Crystal & Functional & Shortest Al–Cu bond length between adsorbate and surface [Å] & Minimum Al(ads)-Al(surf) bond distance [Å] & Shortest I–Al bond length between adsorbate and surface [Å] & Maximum Al–I bond distance in the adsorbate [Å] \\
\hline
AlI$_3$ on θ-CuAl$_2$(101), Al/Cu termination & rev-vdW-DF2 & 2.34 & 3.10 & 2.70 & 2.85 \\